{"formula": "Al2NP", "sg": "P3m1, trigonal", "case": "+1.2% equibiaxial strain in (0001)", "xc": "PBE", "lowest optical phonon at the zone centre (negative if imaginary) [cm⁻¹]": 144.3}
{"formula": "CaCd2As2", "sg": "P-3m1, trigonal", "case": "-1.5% equibiaxial strain in (0001)", "xc": "MACE-MPA-0 (machine-learned potential)", "lowest optical phonon at the zone centre (negative if imaginary) [cm⁻¹]": 62.43}
{"formula": "titanium orthosilicate (TiSiO4)", "sg": "Cmmm, orthorhombic", "case": "+1.5% equibiaxial strain in (001)", "xc": "PET-MAD-S 1.6 (machine-learned potential)", "lowest optical phonon at the zone centre (negative if imaginary) [cm⁻¹]": 85.34}
{"formula": "WMoSe4", "case": "sheet, +2% biaxial strain in its plane", "xc": "MACE-MPA-0 (machine-learned potential)", "lowest optical phonon at the zone centre (negative if imaginary) [cm⁻¹]": 95.93}
{"formula": "molybdenum disulfide (MoS2)", "case": "sheet", "xc": "PBEsol", "lowest optical phonon at the zone centre (negative if imaginary) [cm⁻¹]": 285.8}
{"formula": "MgMnBi2", "sg": "P4/nmm", "xc": "MACE-MPA-0 (machine-learned potential)", "remark": "doubtful: it relaxed to a cell whose proportions differ from the given one's by over 8%", "lowest optical phonon at the zone centre (negative if imaginary) [cm⁻¹]": -25.46}
{"formula": "ordered Sc0.5In0.5N", "sg": "R-3m, rhombohedral", "case": "(0001)-plane biaxial strain: -2.4%, cell clamped out of plane", "xc": "PBEsol", "lowest optical phonon at the zone centre (negative if imaginary) [cm⁻¹]": 148.8, "mean electronic relative permittivity": 8.810}
{"formula": "HfZr3Se8", "sg": "P-4m2", "xc": "PBE", "lowest optical phonon at the zone centre (negative if imaginary) [cm⁻¹]": -51.54}
{"formula": "niobium phosphide (NbP)", "sg": "I41md, tetragonal", "case": "+1.5% equibiaxial strain in (001)", "xc": "PBEsol", "lowest optical phonon at the zone centre (negative if imaginary) [cm⁻¹]": 178.6}
{"formula": "Mg3Si2GeSb6", "sg": "P31m, trigonal", "xc": "MACE-MPA-0 (machine-learned potential)", "lowest optical phonon at the zone centre (negative if imaginary) [cm⁻¹]": 14.26}
{"formula": "FeAg3", "sg": "Pm-3m", "xc": "EAM (force field)", "remark": "not the ground state", "lowest optical phonon at the zone centre (negative if imaginary) [cm⁻¹]": 120.7}
{"formula": "Ge4SSeTe2", "sg": "Pm", "xc": "optB88-vdW", "lowest optical phonon at the zone centre (negative if imaginary) [cm⁻¹]": 32.62}